compound  symmetry  functional  reflectivity at 450 nm [%]  reflectivity at 550 nm [%]  reflectivity at 633 nm [%]  reflectivity at 650 nm [%]
La₂Co₃Sn  R-3m  r²SCAN  55  52  50  50
MnNiPtAl  I-4m2  r²SCAN  46  48  53  54